Simulation summary

- clean RuAl(110) surface, recoil ejection of Ru from the surface, kick along the outward normal to the Ru atom, which has 4 Ru-Ru and 6 Ru-Al bonds to the surface and is outermost, 1.00 nm² cell at 0 K: r2SCAN molecular dynamics (remark: not checked against measurements; from the kinematics of one elastic head-on hit from behind, so not a sputtering threshold) minimum He ion energy to give the threshold recoil 52.9 eV, minimum Ne ion energy to give the threshold recoil 14.0 eV, minimum Ar ion energy to give the threshold recoil 9.54 eV, minimum Kr ion energy to give the threshold recoil 7.82 eV, minimum Xe ion energy to give the threshold recoil 7.88 eV, minimum electron energy to give the threshold recoil 280 keV